Simulation summary

When the gas-phase ion-pair formation e⁻ + LaBr2(NH2) → LaBr2⁺ + NH2⁻ + e⁻ is calculated with PBE0-D3(BJ)//ωB97X-D3(BJ) (remark: not checked against measurements), the thermochemical threshold at 0 K is 9.53 eV. We ran PBE0-D3(BJ)//ωB97X-D3(BJ) on the YClI⁻ + Cl dissociation channel of electron attachment to an isolated YCl2I molecule (remark: not checked against measurements) and found that its thermochemical threshold at 0 K is 3.78 eV. When the gas-phase dissociative ionization e⁻ + Ga(NCO)3 → Ga(NCO)2⁺ + NCO + 2 e⁻ is calculated with r2SCAN-D4//ωB97X-D3(BJ) (remark: not checked against measurements), the thermochemical threshold at 0 K is 12.18 eV. We ran PBE0-D3(BJ)//ωB97X-D3(BJ) on the gas-phase dissociative ionization e⁻ + AuMe(NH3) → Au(NH3)⁺ + CH3 + 2 e⁻ (remark: not checked against measurements) and found that its thermochemical threshold at 0 K is 10.08 eV. When the gas-phase dissociative electron attachment e⁻ + Au(C2H4) → Au⁻ + C2H4 is calculated with B2GP-PLYP-D3(BJ)//ωB97X-D3(BJ) (remark: not checked against measurements), the thermochemical threshold at 0 K is -1.59 eV. We ran ωB97M-V//ωB97X-D3(BJ) on electron-impact polar dissociation of IrF gas to F⁻ + Ir⁺ (remark: not checked against measurements; unsure, as CCSD(T) disagrees; includes a large, rough spin-orbit shift; a ground state's spin is unsure) and found that its thermochemical threshold at 0 K is 9.70 eV. We ran B2GP-PLYP-D3(BJ)//ωB97X-D3(BJ) on the gas-phase dissociative ionization e⁻ + Rh(C5Me5) → Rh⁺ + C5Me5 + 2 e⁻ (remark: not checked against measurements; an atom's spin-orbit lowering may be too small) and found that its thermochemical threshold at 0 K is 10.50 eV. When the gas-phase dissociative electron attachment e⁻ + W(SiMe3)F5 → WF5⁻ + SiMe3 is calculated with ωB97M-V//ωB97X-D3(BJ) (remark: not checked against measurements), the thermochemical threshold at 0 K is -0.38 eV. We ran ωB97M-V//ωB97X-D3(BJ) on the gas-phase dissociative ionization e⁻ + SiEtF3 → SiEtF2 + F⁺ + 2 e⁻ (remark: not checked against measurements) and found that its thermochemical threshold at 0 K is 24.48 eV. We ran CCSD(T)//ωB97X-D3(BJ) on the gas-phase dissociative electron attachment e⁻ + Zr(NH2)(NMe2) → Zr(NH2)⁻ + NMe2 (remark: not checked against measurements; a ground state's spin is unsure) and found that its thermochemical threshold at 0 K is 3.35 eV. When the gas-phase dissociative ionization e⁻ + SiMe → Si⁺ + CH3 + 2 e⁻ is calculated with ωB97M-V//ωB97X-D3(BJ) (remark: not checked against measurements), the thermochemical threshold at 0 K is 10.92 eV. When the gas-phase dissociative ionization e⁻ + MoCpCl2 → MoCl2 + Cp⁺ + 2 e⁻ is calculated with B2GP-PLYP-D3(BJ)//ωB97X-D3(BJ) (remark: not checked against measurements), the thermochemical threshold at 0 K is 12.15 eV. We ran CCSD(T)//ωB97X-D3(BJ) on the SnCl(NH2)⁻ + Cl dissociation channel of electron attachment to an isolated SnCl2(NH2) molecule (remark: not checked against measurements) and found that its thermochemical threshold at 0 K is 1.01 eV. We ran PBE0-D3(BJ)//ωB97X-D3(BJ) on the CN⁻ + H dissociation channel of electron attachment to an isolated HCN molecule (parent molecule: hydrogen cyanide) (remark: not checked against measurements) and found that its thermochemical threshold at 0 K is 1.53 eV. We ran ωB97M-V//ωB97X-D3(BJ) on the gas-phase dissociative ionization e⁻ + BF(NH3) → BF + NH3⁺ + 2 e⁻ (remark: not checked against measurements) and found that its thermochemical threshold at 0 K is 10.16 eV. We ran r2SCAN-D4//ωB97X-D3(BJ) on the gas-phase electron-impact dissociative ionization LaOF + e⁻ → F⁺ + LaO + 2e⁻ (remark: not checked against measurements) and found that its thermochemical threshold at 0 K is 23.72 eV. We ran CCSD(T)//ωB97X-D3(BJ) on the gas-phase dissociative ionization e⁻ + ZrF3Cl → ZrF2Cl⁺ + F + 2 e⁻ (remark: not checked against measurements) and found that its thermochemical threshold at 0 K is 14.61 eV. When the gas-phase dissociative ionization e⁻ + BBr3(py) → BBr3⁺ + pyridine + 2 e⁻ (py: pyridine) is calculated with PBE0-D3(BJ)//ωB97X-D3(BJ) (remark: not checked against measurements), the thermochemical threshold at 0 K is 11.48 eV. We ran r2SCAN-D4//ωB97X-D3(BJ) on the gas-phase dissociative ionization e⁻ + LaCl3 → LaCl2 + Cl⁺ + 2 e⁻ (remark: not checked against measurements) and found that its thermochemical threshold at 0 K is 18.29 eV. We ran r2SCAN-D4//ωB97X-D3(BJ) on the gas-phase ion-pair formation e⁻ + ZnCl(StBu) → ZnCl⁻ + StBu⁺ (rearranged) + e⁻ (remark: not checked against measurements) and found that its thermochemical threshold at 0 K is 7.53 eV. We ran PBE0-D3(BJ)//ωB97X-D3(BJ) on the gas-phase ion-pair formation e⁻ + InH(NEt2) → InH⁻ + NEt2⁺ (rearranged) + e⁻ (remark: not checked against measurements) and found that its thermochemical threshold at 0 K is 5.83 eV. We ran r2SCAN-D4//ωB97X-D3(BJ) on the gas-phase ion-pair formation e⁻ + ZnMe(NEt2) → ZnMe⁻ + NEt2⁺ (rearranged) + e⁻ (remark: not checked against measurements) and found that its thermochemical threshold at 0 K is 7.41 eV. When the gas-phase dissociative ionization e⁻ + TaF5(py) → TaF4(py)⁺ + F + 2 e⁻ (py: pyridine) is calculated with ωB97M-V//ωB97X-D3(BJ) (remark: not checked against measurements), the thermochemical threshold at 0 K is 12.34 eV. When the gas-phase dissociative ionization e⁻ + SiH2Br → SiH2⁺ + Br + 2 e⁻ is calculated with r2SCAN-D4//ωB97X-D3(BJ) (remark: not checked against measurements), the thermochemical threshold at 0 K is 12.27 eV. We ran ωB97M-V//ωB97X-D3(BJ) on the gas-phase electron-impact dissociative ionization TaOBr + e⁻ → O⁺ + TaBr + 2e⁻ (remark: not checked against measurements; a ground state's spin is unsure) and found that its thermochemical threshold at 0 K is 21.51 eV. We ran PBE0-D3(BJ)//ωB97X-D3(BJ) on electron-impact dissociative attachment of ReOBr gas forming ReO and Br⁻ (remark: not checked against measurements; a ground state's spin is unsure; lacks the spin-orbit correction) and found that its thermochemical threshold at 0 K is 0.78 eV. When the InH2⁻ + Br dissociation channel of electron attachment to an isolated InH2Br molecule is calculated with B2GP-PLYP-D3(BJ)//ωB97X-D3(BJ) (remark: not checked against measurements), the thermochemical threshold at 0 K is 2.36 eV. When the gas-phase ion-pair formation e⁻ + TaCpCl4 → TaCl4⁺ + Cp⁻ + e⁻ is calculated with r2SCAN-D4//ωB97X-D3(BJ) (remark: not checked against measurements), the thermochemical threshold at 0 K is 8.07 eV. We ran B2GP-PLYP-D3(BJ)//ωB97X-D3(BJ) on the gas-phase dissociative ionization e⁻ + CF3OCH3 → CF3O⁺ (much stretched) + CH3 + 2 e⁻ (parent molecule: methyl trifluoromethyl ether) (remark: this method's mean absolute error is over its lab check's limit; DFT may falsely share the charge between the ion's pieces) and found that its thermochemical threshold at 0 K is 16.80 eV. When the gas-phase dissociative electron attachment e⁻ + C3H8 → iPr⁻ + H (parent molecule: propane) is calculated with CCSD(T)//ωB97X-D3(BJ) (remark: not checked against measurements), the thermochemical threshold at 0 K is 4.38 eV. When Cl⁻ formation from gaseous TaCl2Br3 by electron-induced ion-pair dissociation, leaving TaClBr3⁺ is calculated with ωB97M-V//ωB97X-D3(BJ) (remark: not checked against measurements), the thermochemical threshold at 0 K is 6.95 eV. We ran ωB97M-V//ωB97X-D3(BJ) on the gas-phase dissociative ionization e⁻ + SiCl2(OSiMe3) → SiCl(OSiMe3) + Cl⁺ + 2 e⁻ (remark: not checked against measurements) and found that its thermochemical threshold at 0 K is 15.64 eV.